DFT results

compound  case  functional  remark  result
interstitial H in amorphous InGaZnO4  mean over sites  r2SCAN + transition-state theory  a learned potential made the glass; not checked against measurements; in r2SCAN it would probably ionise first at some sites  log10 of the lowest-barrier hop's rate per second (charge -1, H moves among the metals, at 100 °C) 2.8; log10 of the lowest-barrier hop's rate per second (charge -1, H moves among the metals, at 250 °C) 5.8; log10 of the lowest-barrier hop's rate per second (charge -1, H moves among the metals, at 400 °C) 7.4
H₂ molecule at an interstitial site in amorphous InGaZnO with an In:Ga:Zn ratio of 3:1:2  mean over sites beside voids  HISS + transition-state theory with r2SCAN prefactors  a learned potential made the glass; not checked against measurements  log10 of the lowest-barrier hop's rate per second (charge 0, from H2 to one H on metal and a hydroxyl, at 100 °C) 3.7; log10 of the lowest-barrier hop's rate per second (charge 0, from H2 to one H on metal and a hydroxyl, at 250 °C) 6.0; log10 of the lowest-barrier hop's rate per second (charge 0, from H2 to one H on metal and a hydroxyl, at 400 °C) 7.3
an interstitial H2 molecule in amorphous In-Ga-Zn oxide (In:Ga:Zn = 1:3:2)  mean over sites beside voids  DD-PBE0 + transition-state theory with r2SCAN prefactors  a learned potential made the glass; not checked against measurements  log10 of the lowest-barrier hop's rate per second (charge 0, from H2 to one H on metal and a hydroxyl, at 100 °C) 2.0; log10 of the lowest-barrier hop's rate per second (charge 0, from H2 to one H on metal and a hydroxyl, at 250 °C) 4.8; log10 of the lowest-barrier hop's rate per second (charge 0, from H2 to one H on metal and a hydroxyl, at 400 °C) 6.4
an interstitial H2 molecule in amorphous In2O3  mean over sites beside voids  HISS + transition-state theory with r2SCAN prefactors  a learned potential made the glass; not checked against measurements  log10 of the lowest-barrier hop's rate per second (charge 0, from H2 to one H on metal and a hydroxyl, at 100 °C) 6.5; log10 of the lowest-barrier hop's rate per second (charge 0, from H2 to one H on metal and a hydroxyl, at 250 °C) 8.1; log10 of the lowest-barrier hop's rate per second (charge 0, from H2 to one H on metal and a hydroxyl, at 400 °C) 9.0
an interstitial H2 molecule in amorphous In-Ga-Zn oxide (In:Ga:Zn = 5:1:6)  mean over sites beside voids  HSE06 (relaxed in HSE06) + transition-state theory with r2SCAN prefactors  a learned potential made the glass; not checked against measurements  log10 of the lowest-barrier hop's rate per second (charge 0, H2 moves to another place, at 100 °C) -1.0; log10 of the lowest-barrier hop's rate per second (charge 0, H2 moves to another place, at 250 °C) 2.9; log10 of the lowest-barrier hop's rate per second (charge 0, H2 moves to another place, at 400 °C) 5.1
O vacancy in amorphous In–Ga–Zn–O with a cation ratio In:Ga:Zn of 10:1:1  mean over sites  HSE06 (relaxed in HSE06) + transition-state theory with r2SCAN prefactors  a learned potential made the glass; not checked against measurements  log10 of the lowest-barrier hop's rate per second (charge +2, the vacancy moves, at 100 °C) 6.3; log10 of the lowest-barrier hop's rate per second (charge +2, the vacancy moves, at 250 °C) 8.3; log10 of the lowest-barrier hop's rate per second (charge +2, the vacancy moves, at 400 °C) 9.3
O vacancy holding two H in amorphous Ga-Zn oxide (Ga:Zn = 1:5)  mean over sites  DD-PBE0 + transition-state theory with r2SCAN prefactors  a learned potential made the glass; not checked against measurements  log10 of the lowest-barrier hop's rate per second (charge 0, from two H on metals to one H on metal and a hydroxyl, at 100 °C) -12.5; log10 of the lowest-barrier hop's rate per second (charge 0, from two H on metals to one H on metal and a hydroxyl, at 250 °C) -5.2; log10 of the lowest-barrier hop's rate per second (charge 0, from two H on metals to one H on metal and a hydroxyl, at 400 °C) -1.1
hydrogen interstitial defect in a-In-Zn-O, In/Zn = 1/3  mean over sites  HSE06 (relaxed in HSE06) + transition-state theory with r2SCAN prefactors  a learned potential made the glass; not checked against measurements; only 7 of 28 sites gave a value; in r2SCAN it would probably ionise first at some sites; a larger cell would probably lower r2SCAN's barrier at most sites  log10 of the lowest-barrier hop's rate per second (charge -1, from H on metal to a hydroxyl, at 100 °C) 0.3; log10 of the lowest-barrier hop's rate per second (charge -1, from H on metal to a hydroxyl, at 250 °C) 4.0; log10 of the lowest-barrier hop's rate per second (charge -1, from H on metal to a hydroxyl, at 400 °C) 6.1
V_O filled by one H in amorphous In-Ga-O, In:Ga = 1:1  mean over sites  HSE06 + transition-state theory with r2SCAN prefactors  a learned potential made the glass; not checked against measurements; in r2SCAN it would probably ionise first at some sites  log10 of the lowest-barrier hop's rate per second (charge +1, H moves among the metals, at 100 °C) -7.8; log10 of the lowest-barrier hop's rate per second (charge +1, H moves among the metals, at 250 °C) -1.8; log10 of the lowest-barrier hop's rate per second (charge +1, H moves among the metals, at 400 °C) 1.1
an O vacancy holding two H in amorphous In-Ga-Zn oxide (In:Ga:Zn = 4:2:3)  mean over sites  HSE06 + transition-state theory with r2SCAN prefactors  a learned potential made the glass; not checked against measurements; in r2SCAN it would probably ionise first at some sites  log10 of the lowest-barrier hop's rate per second (charge 0, H moves among the metals, at 100 °C) 4.4; log10 of the lowest-barrier hop's rate per second (charge 0, H moves among the metals, at 250 °C) 6.9; log10 of the lowest-barrier hop's rate per second (charge 0, H moves among the metals, at 400 °C) 7.8
O vacancy binding two H atoms in amorphous In-Ga-Zn-O (In:Ga:Zn = 1:1:2)  mean over sites  r2SCAN + transition-state theory  a learned potential made the glass; not checked against measurements; in r2SCAN it would probably ionise first at some sites  log10 of the lowest-barrier hop's rate per second (charge 0, from two H on metals to H2, at 100 °C) -1.1; log10 of the lowest-barrier hop's rate per second (charge 0, from two H on metals to H2, at 250 °C) 3.0; log10 of the lowest-barrier hop's rate per second (charge 0, from two H on metals to H2, at 400 °C) 5.3
interstitial hydrogen in amorphous indium gallium zinc oxide (In:Ga:Zn = 3:1:1)  mean over sites  HISS + transition-state theory with r2SCAN prefactors  a learned potential made the glass; not checked against measurements  log10 of the lowest-barrier hop's rate per second (charge +1, the proton moves to another O, at 100 °C) 4.9; log10 of the lowest-barrier hop's rate per second (charge +1, the proton moves to another O, at 250 °C) 7.2; log10 of the lowest-barrier hop's rate per second (charge +1, the proton moves to another O, at 400 °C) 8.5